Rb2MgMnF6 (Fm-3m), temperature: 300, mass of: Rb, mass: 39.1 by Boltzmann equation in r2SCAN+U, with Rb's mass set to 39.1 → average phonon linewidth-to-frequency ratio at 300 K from the r2SCAN+U Boltzmann transport equation with the mass of one element modified 2.32 %, off-diagonal fraction of the phonon thermal conductivity at 300 K in an r2SCAN+U BTE calculation with the mass of one atomic species changed 9.00 %, relative contribution of four-phonon processes to the scattering of heat-carrying modes at 300 K, from the r²SCAN+U Boltzmann transport equation with the atomic mass of one element modified 19.3 %, mean free path Λ$_{50}$ at which the normalised cumulative κ$_{lat}$ reaches 0.5 (r²SCAN+U BTE, one element's mass modified, T = 300 K) 11.0 nm
CrWO$_{4}$ (Cmmm), temperature: 300, mass of: Cr, mass: 184.0 by Boltzmann equation in r2SCAN+U, with Cr's mass set to 184 → average phonon linewidth-to-frequency ratio at 300 K from the r2SCAN+U Boltzmann transport equation with the mass of one element modified 0.95 %, off-diagonal fraction of the phonon thermal conductivity at 300 K in an r2SCAN+U BTE calculation with the mass of one atomic species changed 0.46 %, relative contribution of four-phonon processes to the scattering of heat-carrying modes at 300 K, from the r²SCAN+U Boltzmann transport equation with the atomic mass of one element modified 3.2 %, mean free path Λ$_{50}$ at which the normalised cumulative κ$_{lat}$ reaches 0.5 (r²SCAN+U BTE, one element's mass modified, T = 300 K) 82.2 nm
FeAl$_{3}$O$_{6}$ (R3), temperature: 300, grain: 20, mass of: Fe, mass: 27.0 by Boltzmann equation in r2SCAN+U, with Fe's mass set to 27 → average phonon linewidth-to-frequency ratio at 300 K from the r2SCAN+U Boltzmann transport equation with the mass of one element modified 0.93 %, off-diagonal fraction of the phonon thermal conductivity at 300 K in an r2SCAN+U BTE calculation with the mass of one atomic species changed 2.30 %, relative contribution of four-phonon processes to the scattering of heat-carrying modes at 300 K, from the r²SCAN+U Boltzmann transport equation with the atomic mass of one element modified 3.1 %, mean free path Λ$_{50}$ at which the normalised cumulative κ$_{lat}$ reaches 0.5 (r²SCAN+U BTE, one element's mass modified, T = 300 K) 49.7 nm
tetragonal PbVO$_{3}$, temperature: 300, mass of: Pb, mass: 40.0 by Boltzmann equation in r2SCAN+U, with Pb's mass set to 40 → average phonon linewidth-to-frequency ratio at 300 K from the r2SCAN+U Boltzmann transport equation with the mass of one element modified 1.58 %, off-diagonal fraction of the phonon thermal conductivity at 300 K in an r2SCAN+U BTE calculation with the mass of one atomic species changed 1.50 %, relative contribution of four-phonon processes to the scattering of heat-carrying modes at 300 K, from the r²SCAN+U Boltzmann transport equation with the atomic mass of one element modified 6.4 %, mean free path Λ$_{50}$ at which the normalised cumulative κ$_{lat}$ reaches 0.5 (r²SCAN+U BTE, one element's mass modified, T = 300 K) 37.7 nm
SrV$_{4}$O$_{9}$ (P4/n), temperature: 300, mass of: Sr, mass: 24.3 by Boltzmann equation in r2SCAN+U, with Sr's mass set to 24.3 → average phonon linewidth-to-frequency ratio at 300 K from the r2SCAN+U Boltzmann transport equation with the mass of one element modified 1.17 %, off-diagonal fraction of the phonon thermal conductivity at 300 K in an r2SCAN+U BTE calculation with the mass of one atomic species changed 6.63 %, relative contribution of four-phonon processes to the scattering of heat-carrying modes at 300 K, from the r²SCAN+U Boltzmann transport equation with the atomic mass of one element modified 7.5 %, mean free path Λ$_{50}$ at which the normalised cumulative κ$_{lat}$ reaches 0.5 (r²SCAN+U BTE, one element's mass modified, T = 300 K) 45.2 nm
Cr$_{2}$TiV$_{2}$O$_{10}$ (P2$_{1}$/c), temperature: 300, mass of: Cr, mass: 27.0 by Boltzmann equation in r2SCAN+U, with Cr's mass set to 27 → average phonon linewidth-to-frequency ratio at 300 K from the r2SCAN+U Boltzmann transport equation with the mass of one element modified 0.95 %, off-diagonal fraction of the phonon thermal conductivity at 300 K in an r2SCAN+U BTE calculation with the mass of one atomic species changed 5.23 %, relative contribution of four-phonon processes to the scattering of heat-carrying modes at 300 K, from the r²SCAN+U Boltzmann transport equation with the atomic mass of one element modified 2.8 %, mean free path Λ$_{50}$ at which the normalised cumulative κ$_{lat}$ reaches 0.5 (r²SCAN+U BTE, one element's mass modified, T = 300 K) 67.0 nm
AlMo(BO$_{3}$)$_{2}$ (R$\bar{3}$), temperature: 300, mass of: Al, mass: 96.0 by Boltzmann equation in r2SCAN+U, with Al's mass set to 96 → average phonon linewidth-to-frequency ratio at 300 K from the r2SCAN+U Boltzmann transport equation with the mass of one element modified 0.73 %, off-diagonal fraction of the phonon thermal conductivity at 300 K in an r2SCAN+U BTE calculation with the mass of one atomic species changed 0.97 %, relative contribution of four-phonon processes to the scattering of heat-carrying modes at 300 K, from the r²SCAN+U Boltzmann transport equation with the atomic mass of one element modified 2.1 %, mean free path Λ$_{50}$ at which the normalised cumulative κ$_{lat}$ reaches 0.5 (r²SCAN+U BTE, one element's mass modified, T = 300 K) 94.8 nm
Mg$_{2}$MnF$_{6}$ (P$\bar{3}$1m), temperature: 300, mass of: Mn, mass: 24.3 by Boltzmann equation in r2SCAN+U, with Mn's mass set to 24.3 → average phonon linewidth-to-frequency ratio at 300 K from the r2SCAN+U Boltzmann transport equation with the mass of one element modified 1.53 %, off-diagonal fraction of the phonon thermal conductivity at 300 K in an r2SCAN+U BTE calculation with the mass of one atomic species changed 5.60 %, relative contribution of four-phonon processes to the scattering of heat-carrying modes at 300 K, from the r²SCAN+U Boltzmann transport equation with the atomic mass of one element modified 7.2 %, mean free path Λ$_{50}$ at which the normalised cumulative κ$_{lat}$ reaches 0.5 (r²SCAN+U BTE, one element's mass modified, T = 300 K) 13.6 nm
Mg3VO4 (Pm-3m), temperature: 300, mass of: V, mass: 24.3 by Boltzmann equation in r2SCAN+U, with V's mass set to 24.3 → average phonon linewidth-to-frequency ratio at 300 K from the r2SCAN+U Boltzmann transport equation with the mass of one element modified 0.60 %, off-diagonal fraction of the phonon thermal conductivity at 300 K in an r2SCAN+U BTE calculation with the mass of one atomic species changed 1.23 %, relative contribution of four-phonon processes to the scattering of heat-carrying modes at 300 K, from the r²SCAN+U Boltzmann transport equation with the atomic mass of one element modified 9.7 %, mean free path Λ$_{50}$ at which the normalised cumulative κ$_{lat}$ reaches 0.5 (r²SCAN+U BTE, one element's mass modified, T = 300 K) 76.1 nm
Cu$_{3}$MoO$_{6}$ (Pa$\bar{3}$), temperature: 300, mass of: Mo, mass: 183.8 by Boltzmann equation in r2SCAN+U, with Mo's mass set to 183.8 → average phonon linewidth-to-frequency ratio at 300 K from the r2SCAN+U Boltzmann transport equation with the mass of one element modified 5.74 %, off-diagonal fraction of the phonon thermal conductivity at 300 K in an r2SCAN+U BTE calculation with the mass of one atomic species changed 33.15 %, relative contribution of four-phonon processes to the scattering of heat-carrying modes at 300 K, from the r²SCAN+U Boltzmann transport equation with the atomic mass of one element modified 20.0 %, mean free path Λ$_{50}$ at which the normalised cumulative κ$_{lat}$ reaches 0.5 (r²SCAN+U BTE, one element's mass modified, T = 300 K) 43.8 nm